Q: What does WC give for monoclinic GaIn5As2P2Sb2 [C2, no. 5] (remark: doubtful: it includes the strain energy of another functional's geometry)?
A: The excess enthalpy over a mechanical mixture of C222 In5GaP4Sb2 and C222 In5GaAs4Sb2 is 0.063 meV atom⁻¹.